Simulation summary

compound  symmetry  method  Eem(Mn²⁺) from r²SCAN+U [eV]
zinc tetrafluoroberyllate  Cmcm  r2SCAN+U, scaled to measurement  2.10